Simulation summary

| formula | symmetry | case | lab value | method | formation enthalpy [eV atom⁻¹] |
|---|---|---|---|---|---|
| V$_{3}$B$_{4}$ | Immm | - | formation enthalpy = -486.6 kJ/mol (298 K) | r2SCAN | -0.9 |
| Sc$_{3}$HfO | P4/mmm | - | - | r2SCAN+rVV10 | -1.2 |
| La$_{3}$ScO$_{6}$ | Ia$\bar{3}$ | - | - | HSE06 | -3.5 |
| YPd$_{7}$Cu$_{5}$ | Imm2 | - | - | r2SCAN | -0.3 |
| NiMn$_{2}$Te$_{4}$ | Fd$\bar{3}$m | - | - | r2SCAN | -0.4 |
| Tl$_{2}$AlF$_{5}$·H$_{2}$O | Cmcm | spin polarisation off | - | r2SCAN+rVV10 | -2.5 |
| Cu2AlSe3 | Cc | - | - | HSE06 | -0.6 |
| Zn$_{2}$Ge$_{3}$O$_{8}$ | P4$_{3}$32 | - | - | r2SCAN | -1.8 |
| Sc$_{6}$Se$_{5}$S | C2/m | - | - | r2SCAN | -1.9 |
| Sr3VO6 | Cmc21 | - | - | r2SCAN | -2.9 |
| 2H-AgAlO$_{2}$ | - | - | - | HSE06 | -2.0 |
| MgGa$_{2}$SnN$_{4}$ | Pc | - | - | r2SCAN+rVV10 | -0.6 |
| ordered Sr$_{0.8}$Ca$_{0.2}$O | I4/m | - | - | r2SCAN | -3.0 |
| W$_{2}$GaC | P6$_{3}$/mmc | - | - | r2SCAN | 0.1 |
| Sc$_{2}$ZnGe$_{2}$ | P4/mbm | - | - | r2SCAN | -0.7 |
| Hg$_{2}$TeO$_{4}$ | P2$_{1}$/c | - | - | r2SCAN+rVV10 | -0.8 |